Compound & Symmetry & System & Theory & Remark & Result \\
\hline
BN (boron nitride) & P$\bar{6}$m2 & 2D sheet, 2-layer slab & rev-vdW-DF2 & - & hole effective mass (harmonic mean over directions) 1.323 m_e \\
InGaS2 & R3m & sheet, 4 layers & PBE+D3(BJ) & - & hole effective mass (harmonic mean over directions) 3.600 m_e \\
ordered Ga$_{0.5}$Al$_{0.5}$As$_{0.5}$Sb$_{0.5}$ & R3m & - & PBE+D3(BJ) & - & hole effective mass (harmonic mean over directions) 0.116 m_e \\
BP & P63/mmc & sheet, 2 layers & DFT (PBE) & - & hole effective mass (harmonic mean over directions) 0.138 m_e \\
B$_{4}$PN$_{3}$ & P$\bar{4}$3m & - & DFT (PBE) & - & hole effective mass (harmonic mean over directions) 0.424 m_e; G$_{H}$ 261.2 GPa; Hill Young's modulus E$_{H}$ 596.6 GPa; highest Γ-point phonon frequency of the simulation cell 1153 cm⁻¹; energy of mixing ΔE$_{mix}$ (reference states: BN and BP, both in space group F$\bar{4}$3m) 480.5 meV atom⁻¹; Voigt-Reuss-Hill Poisson ratio ν$_{VRH}$ 0.142 \\
ordered Sn$_{0.25}$Ge$_{0.25}$Si$_{0.5}$O$_{2}$ & Pm & - & DFT (PBEsol) & - & hole effective mass (harmonic mean over directions) 1.369 m_e; energy of mixing ΔE$_{mix}$ (reference states: SnSiO$_{4}$ and GeSiO$_{4}$, both in space group Pmn21) 16.33 meV atom⁻¹ \\
3R-tungsten disulfide & - & 2D sheet, 1-layer-thick film & PBE+D3(BJ) & - & hole effective mass (harmonic mean over directions) 0.417 m_e \\
cubic antiperovskite Ca$_{3}$NBi & - & - & r²SCAN+rVV10 & - & hole effective mass (harmonic mean over directions) 0.157 m_e; G$_{H}$ 54.07 GPa; Hill Young's modulus E$_{H}$ 125.6 GPa; elastic stiffness coefficient c$_{11}$ 131.4 GPa; elastic stiffness coefficient c$_{12}$ 27.21 GPa; elastic stiffness coefficient c$_{44}$ 55.45 GPa \\
ZnCdMgTe$_{3}$ & P6$_{3}$mc & - & DFT (PBEsol) & - & hole effective mass (harmonic mean over directions) 0.258 m_e; G$_{H}$ 14.70 GPa; Hill Young's modulus E$_{H}$ 39.45 GPa; elastic stiffness coefficient c$_{11}$ 61.68 GPa; elastic stiffness coefficient c$_{12}$ 32.49 GPa \\
ordered TiSi$_{0.5}$Ge$_{0.5}$O$_{4}$ & Immm & - & r2SCAN meta-GGA & - & hole effective mass (harmonic mean over directions) 1.681 m_e; highest Γ-point phonon frequency of the simulation cell 850.8 cm⁻¹; energy of mixing ΔE$_{mix}$ (reference states: TiGeO$_{4}$ and TiSiO$_{4}$, both in space group Cmmm) 2.673 meV atom⁻¹ \\
ordered Mg$_{0.5}$Zn$_{0.5}$Ga$_{2}$O$_{4}$ & F$\bar{4}$3m & - & DFT (PBEsol) & - & hole effective mass (harmonic mean over directions) 2.391 m_e; G$_{H}$ 79.43 GPa; Hill Young's modulus E$_{H}$ 207.9 GPa; highest Γ-point phonon frequency of the simulation cell 681.4 cm⁻¹; energy of mixing ΔE$_{mix}$ (reference states: ZnGa$_{2}$O$_{4}$ and MgGa$_{2}$O$_{4}$, both in space group Fd$\bar{3}$m) -1.675 meV atom⁻¹; Voigt-Reuss-Hill Poisson ratio ν$_{VRH}$ 0.309 \\
ordered CdSe$_{0.1}$S$_{0.1}$Te$_{0.8}$ & Pm & - & PW91 & - & hole effective mass (harmonic mean over directions) 0.150 m_e \\
CdMgAl2Ga2O8 & Imm2 & - & DFT (PBEsol) & doubtful & hole effective mass (harmonic mean over directions) 1.105 m_e \\
ordered Mg$_{0.5}$Cd$_{0.5}$SO$_{4}$ & Amm2 & - & r2SCAN meta-GGA & doubtful & hole effective mass (harmonic mean over directions) 2.959 m_e \\
Mg$_{5}$HgSTeSe$_{4}$ & Cm & - & DFT (PBEsol) & - & hole effective mass (harmonic mean over directions) 0.406 m_e; energy of mixing ΔE$_{mix}$ (reference states: Mg$_{5}$HgSTe$_{5}$ and Mg$_{5}$HgSSe$_{5}$, both in space group Cm) 21.76 meV atom⁻¹ \\
GaAlSb2 & Pmc21 & - & r2SCAN meta-GGA & - & hole effective mass (harmonic mean over directions) 0.157 m_e \\
GaZn$_{3}$BN$_{4}$ & Cc & - & PBE+D3(BJ) & - & hole effective mass (harmonic mean over directions) 0.974 m_e \\
MoSeTe & P$\bar{3}$m1 & - & DFT (PBEsol) & - & hole effective mass (harmonic mean over directions) 1.131 m_e \\
ordered In$_{0.2}$Al$_{0.8}$P & R3m & - & PBE+D3(BJ) & - & hole effective mass (harmonic mean over directions) 0.387 m_e \\
ordered Mg$_{0.5}$Zn$_{0.5}$SiO$_{3}$ & Cm & - & DFT (PBEsol) & doubtful & hole effective mass (harmonic mean over directions) 1.742 m_e \\
CdI2-type magnesium iodide & - & 2D sheet, 1-layer-thick film & GLLB-SC & - & hole effective mass (harmonic mean over directions) 0.628 m_e \\
Ti2N2O & Cmc21 & - & DFT-LDA & doubtful & hole effective mass (harmonic mean over directions) 1.860 m_e \\
Ga$_{9}$InAl$_{2}$Se$_{12}$ & P31m & - & PBE+D3(BJ) & - & hole effective mass (harmonic mean over directions) 0.261 m_e; energy of mixing ΔE$_{mix}$ (reference states: InGa$_{3}$Se$_{4}$ and AlGa$_{3}$Se$_{4}$, both in space group P3m1) -5.275 meV atom⁻¹ \\
Cd4Hg2SeSTe4 & C2 & - & r2SCAN meta-GGA & - & hole effective mass (harmonic mean over directions) 0.141 m_e; energy of mixing ΔE$_{mix}$ (reference states: Cd$_{2}$HgSTe$_{2}$ and Cd$_{2}$HgSeTe$_{2}$, both in space group Imm2) -0.178 meV atom⁻¹ \\
ZrTi2Si3O12 & P1 & - & DFT (PBEsol) & doubtful & hole effective mass (harmonic mean over directions) 3.409 m_e \\
CaY$_{2}$Se$_{4}$ & Fd$\bar{3}$m & - & r2SCAN meta-GGA & - & hole effective mass (harmonic mean over directions) 0.754 m_e \\
Hf2ZrS4Te2 & C2/m & sheet, 1 layer & r2SCAN meta-GGA & - & hole effective mass (harmonic mean over directions) 0.249 m_e \\
InAlSc$_{4}$N$_{6}$ & Cm & - & vdW-DF-cx & - & hole effective mass (harmonic mean over directions) 0.445 m_e; energy of mixing ΔE$_{mix}$ (reference states: Sc$_{5}$InN$_{6}$ and Al$_{5}$InN$_{6}$, both in space group C2/m) 34.30 meV atom⁻¹ \\
ordered Hf$_{0.75}$Zr$_{0.25}$Se$_{1.25}$S$_{0.75}$ & - & 2D sheet & r2SCAN meta-GGA & - & hole effective mass (harmonic mean over directions) 0.212 m_e; mixing enthalpy ΔH$_{mix}$ with respect to Hf$_{3}$ZrS$_{8}$ and Hf$_{3}$ZrSe$_{8}$ in the same 2D structure 0.494 meV atom⁻¹ \\
Pb4TeSSe2 & I4/mmm & - & LAK & - & hole effective mass (harmonic mean over directions) 0.159 m_e \\
Sc4In2AlGaN8 & Fmm2 & - & DFT (PBEsol) & doubtful & hole effective mass (harmonic mean over directions) 0.588 m_e \\
AlIn$_{2}$Cu$_{3}$O$_{6}$ & C2/m & - & RPBE & doubtful & hole effective mass (harmonic mean over directions) 3.986 m_e \\